{"formula": "RbKNaSb", "sg": "P63mc", "xc": "PET-MAD-S 1.6+D3(BJ) (machine-learned potential)", "Voigt–Reuss–Hill shear modulus [GPa]": 9.82, "VRH Young's modulus [GPa]": 23.91, "ΔE (vs. P-3m1 phase) [meV per atom]": 4.60, "isotropic Poisson ratio (VRH)": 0.218, "longitudinal sound velocity v_l (polycrystalline) [km/s]": 3.066, "polycrystalline transverse sound velocity [km/s]": 1.841}
{"formula": "NiTaNb2W4", "sg": "C2/m", "case": "on the lattice of TiTaNb2W4", "xc": "DFT-r2SCAN", "density of states within about 0.2 eV of the Fermi energy [states/eV per atom]": 0.806}
{"formula": "Cd2HgSSe2", "sg": "P-3m1, #164", "xc": "DFT-PBEsol", "lowest zone-centre optic mode frequency (negative when imaginary) [cm^-1]": -57.58, "reflectance R at λ = 589 nm [%]": 36.01, "index of refraction n for 589 nm light": 3.832, "index of refraction n for 193 nm light": 1.079, "k (193 nm)": 1.797}
{"formula": "trigonal iron thiogallate", "case": "without spin polarization", "xc": "DFT-HSE06", "calculated bandgap [eV]": 2.59}
{"formula": "C6H3Cl3", "sg": "C2/c, #15", "xc": "r2SCAN+D3(BJ)", "electron band mass [m0]": 3.62}
{"formula": "BaPb2Te3", "sg": "P-3m1, #164", "case": "-0.5% equibiaxial strain in (0001)", "xc": "DFT-PBEsol", "electron band mass [m0]": 0.17}
{"formula": "hcp V", "sg": "P63/mmc", "xc": "DFT-r2SCAN", "density of states within about 0.2 eV of the Fermi energy [states/eV per atom]": 1.718, "average Fermi velocity [10⁵ m/s]": 3.148, "energy relative to bcc [meV per atom]": 265.7}
{"formula": "Cd3SeTe3Zn", "sg": "P3m1, #156", "xc": "PET-OMat-S (machine-learned potential)", "C44 [GPa]": 13.26, "isotropic Poisson ratio (VRH)": 0.324, "longitudinal sound velocity v_l (polycrystalline) [km/s]": 3.271, "polycrystalline transverse sound velocity [km/s]": 1.668, "Debye temperature derived from elastic moduli [K]": 173.5}